Computed values

When cubic Rh2FeMg(111) (space group Fm-3m) is calculated with r2SCAN meta-GGA, the surface energy γ is 2.26 J/m^2. We ran HSE06 hybrid DFT on CuScHf2N4 (space group P-3m1) and found that its calculated Eg is 1.90 eV. When As2TeS2 (space group P21/c) is calculated with r²SCAN+rVV10, the magnetic moment is 0.00 Bohr magnetons per atom. When rhombohedral Ru7Ti6Mg(14-50) (space group R-3) is calculated with r2SCAN meta-GGA, the workfunction is 4.46 eV. We ran HSE06 hybrid DFT on tetragonal AlLaLiPN4 (space group I-4) and found that its magnetic moment is 0.00 Bohr magnetons per atom. When NiFe2O4 (space group P4122) is calculated with r2SCAN meta-GGA, the magnetic moment is 0.29 Bohr magnetons per atom. In experiments on NiFe2O4 (spinel, Fd-3m), the saturation moment per atom is 0.329 μB (low temperature). When orthorhombic SnTi2N (space group Cmcm) is calculated with r2SCAN meta-GGA, the mean atomic volume is 16.2 A^3/atom. When rhombohedral Ta2TiSc2N5 (space group R-3m) is calculated with r2SCAN meta-GGA, the calculated Eg is 0.00 eV. We ran r²SCAN+rVV10 on monoclinic Cd2Mg2TeSe3 (space group C2) and found that its enthalpy of formation is -1.00 eV per atom. When H at an interstitial site in hexagonal WZnN2 (space group P63/mmc) is calculated with r2SCAN meta-GGA (remark: may include the filling of a band), the binding energy Eb of one inserted H atom is -1.70 eV. When RhIrP (space group Pnma) is calculated with r2SCAN meta-GGA, the enthalpy of formation is -0.49 eV per atom. When TlBi2 (space group P6/mmm) is calculated with r²SCAN+rVV10, the shear modulus is 12 GPa and the elastic modulus (E) is 33 GPa. We ran LDA against the same mixture relaxed again on trigonal CdI (space group P-3m1) (compare: mixture) and found that its ΔE_LDA vs. competing-phase mixture is 69 meV/atom. When tetragonal La2SrSe4 (space group I-42d) is calculated with r2SCAN meta-GGA, the magnetic moment is 0.00 Bohr magnetons per atom. We ran r2SCAN meta-GGA on monoclinic Ta2Zr2LiC3O2 (space group P2/m) and found that its crystal density is 8.82 g/cc, its energy relative to competing phases is 54 meV/atom, its atomization energy per atom is 7.39 eV per atom and its density of states at the Fermi level is 0.26 per eV per atom. When cubic BiKSe2 (space group Fd-3m) is calculated with r²SCAN+rVV10, the crystal density is 5.68 g/cc, the energy relative to competing phases is 18 meV/atom and the atomization energy per atom is 3.12 eV per atom. When tetragonal PbSiC2(105) (space group I-42d) is calculated with r2SCAN meta-GGA, the surface energy γ is 1.32 J/m^2. We ran r2SCAN meta-GGA on Ba9Pd6O2 (space group R3) and found that its bulk elastic modulus is 29 GPa. When triclinic RuZn6Hg10LiO18 (space group P1) is calculated with r2SCAN meta-GGA, the crystal density is 8.09 g/cc, the energy relative to competing phases is 138 meV/atom and the atomization energy per atom is 2.83 eV per atom. When U4Zr4P7 (space group R3m) is calculated with r2SCAN meta-GGA, the bulk elastic modulus is 101 GPa. We ran r²SCAN+rVV10 on tetragonal Al2La5BaO2 (space group P4/mmm) and found that its bulk elastic modulus is 64 GPa. When tetragonal Li2NaSF (space group I4/mcm) is calculated with r²SCAN+rVV10, the magnetic moment is 0.00 Bohr magnetons per atom. We ran r2SCAN meta-GGA on hexagonal Au5Ca (space group P6/mmm) and found that its enthalpy of formation is -0.43 eV per atom. We ran r2SCAN meta-GGA on tetragonal PbBe8Ge7P16 (space group P-4) and found that its mean atomic volume is 17.9 A^3/atom.